Simulation summary

According to DFT (r2SCAN), neutral O at an interstitial site in CuIr4La2Si3 (P-4m2, #115) (30-atom simulation cell) has a maximum host-atom displacement Δr_max of 0.643 Å.
According to PET-OMat-S (machine-learned potential), IrSbP (P2_1/c, #14) has a Voigt–Reuss–Hill shear modulus of 87.35 GPa, an E_Hill of 218.9 GPa, a Voigt-Reuss-Hill Poisson ratio ν_VRH of 0.253, an aggregate compressional wave velocity V_P of 5.123 km s⁻¹, a polycrystalline transverse sound velocity of 2.946 km s⁻¹ and a θ_D^el of 365.2 K.
At the hybrid DFT (HSE06) level, N substituting for O (site 5 of 5) in U3H2O10 (P-1) (1 in 20) (remark: doubtful: it includes the strain energy of another functional's geometry) shows a substitution energy E_sub of 5.65 eV.
At the hybrid DFT (HSE06) level, a Fe-on-Pd substitution (5-fold site) in ZnPd3Y2Si4 (P-4m2, #115) (on 1 of 12 sublattice sites) shows a substitution energy E_sub of 1.98 eV.
At the PET-MAD-S 1.6 (machine-learned potential) level, ordered Zr0.5Ti0.5VN2 (R3m, #160) shows a Voigt–Reuss–Hill shear modulus of 135.5 GPa, an E_Hill of 346.3 GPa, a c11 of 405.8 GPa, a c12 of 156.6 GPa, a c13 of 196.7 GPa and a c33 of 430.0 GPa.
According to SCAN+rVV10, TiCr2MnSe6 (R3, #146) has a largest on-site spin moment of 4.215 Bohr magnetons.
According to mBEEF, a neutral Sr vacancy in Al3ZnAg4Sr2 (P-4m2, #115) (40-atom simulation cell) has a D(E) averaged from about 0.4 eV below to about 0.4 eV above E_F of 0.517 states/eV per atom.
At the TASK level, a neutral Cd vacancy (next to 4 S and 2 Se) in ordered Cd0.75Zn0.25S0.5Se0.5 (Amm2, #38) (32-atom simulation cell) (remark: doubtful: the moment doesn't fit the electron count, so bands are partly filled on this k-mesh) shows a net spin magnetization integrated over the cell of 0.978 Bohr magnetons and a largest on-site spin moment of 0.279 Bohr magnetons.
According to DFT (r2SCAN), Bi substituting for Sb in BaAgSbSe3 (P21/m) (1 in 4) has a unit cell dimension a of 8.705 Å, a unit cell dimension b of 4.296 Å, a lattice constant c of 9.528 Å, a mean distance between the dopant and its 6 nearest neighbours of 2.958 Å and a volume change per atom of 0.765 %.
According to DD-r2SCANH, a neutral Zn-on-S antisite in Be2Zn3SSe4 (I-4m2) (50-atom cell) (remark: doubtful) has a theoretical maximum gap around the Fermi energy of 1.696 eV.
According to BEEF-vdW, a Zr-on-W substitution (15-fold site) in W5Si3 (C2/c, #15) (on 1 of 20 sublattice sites) (remark: doubtful: it includes the strain energy of another functional's geometry) has a substitution energy E_sub of -1.19 eV.
According to hybrid DFT (HSE06), chalcopyrite CuGaS2 (I-42d) has a theoretical maximum gap around the Fermi energy of 2.147 eV and a theoretical HOMO-LUMO energy gap ΔE_HL of 2.147 eV. In experiments on CuGaS2 (I-42d), the band gap is 2.43 eV.
At the DFT-PBEsol level, a neutral Ca-on-Ba antisite in GaIrCaBa (R3m, #160) (pure-element reservoirs, 28-atom supercell) shows an energy of formation of -0.11 eV.
According to SevenNet-0 (machine-learned potential), a Cd-on-Tl substitution in Tl3Dy (Pm-3m, #221) (on 1 of 24 sublattice sites) has a substitution energy E_sub of -0.08 eV.
According to DFT (r2SCAN), AlIn4Mg3Ba2 (P-4m2, #115) has a D(E) averaged from about 0.4 eV below to about 0.4 eV above E_F of 0.412 states/eV per atom.
According to DFT-PBEsol, SrAg2GaGe (I4mm) has a D(E) averaged from about 0.4 eV below to about 0.4 eV above E_F of 0.400 states/eV per atom.
According to PET-MAD-S 1.6 (machine-learned potential), Al2Ag2Ca (P4/nmm, #129) has a mean atomic volume of 20.7 Å^3/atom.
At the DFT-PBEsol level, the (001) surface of Pd2Al (Pnma) (3.9 Å film) shows a work function Φ of 4.59 eV.
According to r2SCAN+rVV10, a neutral Cu vacancy (next to 3 Al, 10 Cu and 1 Ru) in AlCu9NiRu (P3m1, #156) (pure-element reservoirs, 36-atom supercell) has an energy of formation of 0.91 eV.
At the HSE12s level, ZrBaN2 (1 0 0) (P4/nmm, #129) (4.1 Å thick film) shows an EA of 1.22 eV.
At the DFT (r2SCAN) level, a neutral Cl vacancy in Bi2TmO4Cl (P4/mmm, #123) (pure-element reservoirs, 32-atom supercell) (remark: doubtful: the cells may be in different spin or electronic states, so their differences needn't come from the stated change) shows an energy of formation of 3.56 eV.
According to DFT (LDA), a Ga-on-Zn substitution in ZnCo2ScGe2 (P-3m1, #164) (on 1 of 6 sublattice sites) has a D(E) averaged from about 0.4 eV below to about 0.4 eV above E_F of 0.664 states/eV per atom.
At the DFT (r2SCAN) level, ordered Cd0.5Zn0.5Se (R3m, #160) shows a unit cell dimension a of 4.157 Å and a lattice constant c of 41.25 Å.
At the DFT (r2SCAN) level, CuAuPtTi (I-4m2, #119) shows a unit cell dimension a of 3.928 Å, a lattice constant c of 7.667 Å, a crystallographic density D_x of 14.14 g/cc, a mean NN distance of 2.744 Å and a shortest nearest-neighbor distance of 2.744 Å.